Within TM, Sc substituting for Ti in TiSiC2 [Pmc21] (1 in 8) is found to have a calculated HOMO-LUMO gap of 0.000 eV.
Within HSE06 hybrid DFT, Hf substituting for Cu (Hf_Cu) in stannite Cu2ZnSnS4 (sublattice concentration 1/10) is found to have a calculated HOMO-LUMO gap of 0.000 eV.
Within RS-DDH, neutral H in an interstitial position (H_i) in Cd1 Mg1 Se3 Zn1 [#44] (30-atom supercell) is found to have a calculated HOMO-LUMO gap of 1.599 eV, a net spin magnetic moment per cell of 1 Bohr magnetons and a highest spin moment of any atom of 0.449 Bohr magnetons.
Within DFT-LDA, Te substituting for Se (Te_Se) in Cd1 Se1 [#225] (sublattice concentration 1/27) is found to have a calculated HOMO-LUMO gap of 0.000 eV.
Within HSE06 hybrid DFT, a neutral Ge monovacancy (V_Ge) (site 3 of 6) in Ge6 S1 Te5 [#6] (24-atom supercell) is found to have a calculated HOMO-LUMO gap of 0.000 eV.
Cd substituting for Nb (Cd_Nb) in Al2 C1 Nb3 [#213] (sublattice concentration 1/12) was studied in HSE06 hybrid DFT, where its calculated HOMO-LUMO gap equals 0.000 eV.
Within TASK, O substituting for F (O_F) (site 1 of 3) in Cu1 F6 Si1 [#2] (with 16.7% oxygen) is found to have a calculated HOMO-LUMO gap of 1.209 eV.
As substituting for Sn (As_Sn) in stannite-type Cu2HgSnTe4 (sublattice concentration 1/4) was studied in DFT (PBEsol), where its calculated HOMO-LUMO gap equals 0.000 eV.
Within HSE06 hybrid DFT, a neutral Mn monovacancy (V_Mn) in C6 Mn2 N6 Ru1 [#162] (30-atom supercell) is found to have a calculated HOMO-LUMO gap of 2.346 eV, a net spin magnetic moment per cell of 3 Bohr magnetons and a highest spin moment of any atom of 4.506 Bohr magnetons.
Within r2SCAN meta-GGA, Ga5 In3 Sb8 [#115] is found to have a calculated HOMO-LUMO gap of 0.089 eV.
Within HSE06 hybrid DFT, Si substituting for In (Si_In) (next to 2 P and 2 Sb) in As1 In4 P1 Sb2 [#115] (sublattice concentration 1/16) is found to have a calculated HOMO-LUMO gap of 0.000 eV.
Te substituting for Zn (Te_Zn) in Zn2SiO4 phase II (sublattice concentration 1/8) was studied in DD-RSH-CAM, where its calculated HOMO-LUMO gap equals 4.127 eV.
A neutral N monovacancy (V_N) (site 3 of 8) in Al5 Ga1 In2 N8 [#8] (32-atom supercell) was studied in B3LYP, where its calculated HOMO-LUMO gap equals 0.000 eV.
A neutral Pb interstitial in Pb8S7Se [Cmmm] (32-atom cell) was studied in DFT-LDA, where its calculated HOMO-LUMO gap equals 0.000 eV.
Within optB88-vdW, Sb substituting for Sn (Sb_Sn) (site 1 of 2) in Ge2 Si1 Sn1 [#26] (sublattice concentration 1/8) is found to have a calculated HOMO-LUMO gap of 0.000 eV.
Neutral Cd on the Ba site (Cd_Ba) in Ba2 Cd1 Sb2 [#72] (30-atom supercell) was studied in DFT (PBEsol), where its calculated HOMO-LUMO gap equals 0.091 eV.
Within DFT (PBEsol), As7 Ga6 In1 [#8] (remark: doubtful: it relaxed to a cell whose proportions differ from the given one's by over 8%) is found to have a calculated HOMO-LUMO gap of 0.019 eV.
Within HSE06 hybrid DFT, a neutral Cr monovacancy (V_Cr) (site 2 of 3) in Cr5 K1 Se8 [#12] (28-atom supercell) (remark: doubtful: the moment doesn't fit the electron count, so bands are partly filled on this k-mesh) is found to have a calculated HOMO-LUMO gap of 0.000 eV, a net spin magnetic moment per cell of 25 Bohr magnetons and a highest spin moment of any atom of 3.210 Bohr magnetons.
Within HSE06 hybrid DFT, Bi substituting for Cd (Bi_Cd) in Cd2 P1 Sb3 Sn2 [#5] (with 12.5% bismuth) is found to have a calculated HOMO-LUMO gap of 0.000 eV.
Within HISS, neutral vanadium on the La site in La2 Mg1 O6 V1 [#148] (30-atom supercell) is found to have a calculated HOMO-LUMO gap of 3.692 eV, a net spin magnetic moment per cell of 5 Bohr magnetons and a highest spin moment of any atom of 1.740 Bohr magnetons.
Cs2RbFeF6 [Fm-3m] was studied in vdW-DF2, where its calculated HOMO-LUMO gap equals 1.273 eV.
Within HSE06+D3(BJ), Bi substituting for Te (Bi_Te) (next to 3 In) in Ga1 In3 Se3 Te1 [#8] (sublattice concentration 1/6) is found to have a calculated HOMO-LUMO gap of 0.000 eV.
A neutral Ge monovacancy (V_Ge) (site 5 of 5) in Ge4 Si3 [#119] (70-atom supercell) was studied in r2SCAN meta-GGA, where its calculated HOMO-LUMO gap equals 0.000 eV.
Al substituting for Sn (Al_Sn) in Hf1 S4 Sn1 [#164] (with 25% aluminum) was studied in r²SCAN+D3(BJ) (remark: doubtful: the moment doesn't fit the electron count, so bands are partly filled on this k-mesh), where its calculated HOMO-LUMO gap equals 0.000 eV and its calculated maximum gap around the Fermi energy equals 0.263 eV.